First-principles data

formula	symmetry	system	functional	result
stibnite antimony sulfide	Pnma	point defect W(Sb), Wyckoff position 4c, coordinated by 5 S at an average distance of 2.70 Å	r2SCAN+rVV10	Bader charge of the W atom in charge state +3 1.92 e; Bader charge of the W atom in charge state +2 1.83 e; Bader charge of the W atom in charge state +1 1.69 e; Bader charge of the W atom in charge state 0 1.52 e; Bader charge of the W atom in charge state -2 1.50 e
Al2SbAs	P-4m2	interstitial W, an ordered alloy	r2SCAN+rVV10	Bader charge of the W atom in charge state +2 0.00 e; Bader charge of the W atom in charge state +1 -0.31 e; Bader charge of the W atom in charge state 0 -0.65 e